At the DFT-r2SCAN level, Al3 Cu1 Rh4 (Pmmm) (at 4.5 GPa) shows a longest center-to-vertex distance in the Rh coordination polyhedron of 2.974 Å and a volume change of -2.003 %. At the DFT-r2SCAN level, Mo1 Rh8 Ta1 (Cmmm) shows a longest center-to-vertex distance in the Rh coordination polyhedron of 2.744 Å. At the DFT-PBEsol level, Al6 Co4 Ni1 Rh1 (Imm2) (-1% uniaxial strain along [001]) shows a longest center-to-vertex distance in the Rh coordination polyhedron of 2.877 Å and a mean strain normal to the load axis of 0.312 %. According to DFT-r2SCAN, Rh5Sn3 (Cmmm) has a longest center-to-vertex distance in the Rh coordination polyhedron of 3.175 Å. At the DFT-r2SCAN level, As4 Re1 Rh3 (Pm) (+1% biaxial strain in the (001) plane) shows a longest center-to-vertex distance in the Rh coordination polyhedron of 3.061 Å and an ε⊥ (normal to the (001) plane) of -1.088 %. According to DFT-r2SCAN, Rh3Pt4 (Immm) (at 8 GPa) has a longest center-to-vertex distance in the Rh coordination polyhedron of 2.770 Å and a volume change of -2.662 %. According to DFT-r2SCAN, Al3 Rh5 (Cmmm) (-1% biaxial strain in the (010) plane) has a longest center-to-vertex distance in the Rh coordination polyhedron of 3.155 Å and an ε⊥ (normal to the (010) plane) of 0.846 %. According to DFT-r2SCAN, Ca1 Rh1 Se3 (Cmcm) has a longest center-to-vertex distance in the Rh coordination polyhedron of 2.516 Å. At the DFT-r2SCAN level, ScRh4In3 (Pmmm) (-1.5% uniaxial strain along [010]) shows a longest center-to-vertex distance in the Rh coordination polyhedron of 3.391 Å and a mean strain normal to the load axis of 0.555 %. At the DFT-r2SCAN level, Cu2 Lu3 Mg1 Rh3 (Amm2) (-1.6% biaxial strain in the (001) plane) shows a longest center-to-vertex distance in the Rh coordination polyhedron of 2.891 Å and an ε⊥ (normal to the (001) plane) of 1.817 %. At the DFT-PBEsol level, Co6 Rh1 Ru1 (Pmm2) (-2% biaxial strain in the (001) plane) shows a longest center-to-vertex distance in the Rh coordination polyhedron of 2.573 Å and an ε⊥ (normal to the (001) plane) of 1.574 %.